Computed values

formula & symmetry & theory & remark & ΔH_mix relative to Y2O3 (R-3c) and Ga2O3 (R-3c) [meV per atom] \\
\hline
YGaO3 & R3c & r²SCAN & doubtful: it includes the strain energy of another functional's geometry & 0.157 \\